DFT results

* Ti₃AgN (space group Pm-3m, no. 221): r2SCAN root-mean-square Fermi velocity 2.69 10⁵ m/s, plasma frequency along a 2.49 eV, plasma frequency along b 2.49 eV, plasma frequency along c 2.49 eV
* TaNbO₃F₃ (space group R3m, no. 160): r2SCAN root-mean-square Fermi velocity 4.49 10⁵ m/s
* D022-TiGa3 (space group I4/mmm): r2SCAN root-mean-square Fermi velocity 6.49 10⁵ m/s, plasma frequency along a 4.98 eV, plasma frequency along b 4.98 eV, plasma frequency along c 4.49 eV
* Zr₈S₁₃Cl (space group R3, no. 146): r2SCAN root-mean-square Fermi velocity 2.57 10⁵ m/s, plasma frequency along a 1.59 eV, plasma frequency along b 1.59 eV, plasma frequency along c 1.91 eV
* MgAl₃ (space group Pm-3m, no. 221): r2SCAN root-mean-square Fermi velocity 13.68 10⁵ m/s, plasma frequency along a 9.84 eV, plasma frequency along b 9.84 eV, plasma frequency along c 9.84 eV
* CsK₄Ba (space group P-3m1, no. 164): r2SCAN root-mean-square Fermi velocity 5.26 10⁵ m/s, plasma frequency along a 3.17 eV, plasma frequency along b 3.17 eV, plasma frequency along c 2.74 eV
* Ca4ZrTiNb2O12 (space group P-1): r2SCAN root-mean-square Fermi velocity 3.02 10⁵ m/s, plasma frequency along a 2.09 eV, plasma frequency along b 2.29 eV, plasma frequency along c 1.28 eV
* Mg₂Re₄Si₅ (space group Ibam, no. 72): r2SCAN root-mean-square Fermi velocity 2.87 10⁵ m/s, plasma frequency along a 1.50 eV, plasma frequency along b 1.29 eV, plasma frequency along c 3.14 eV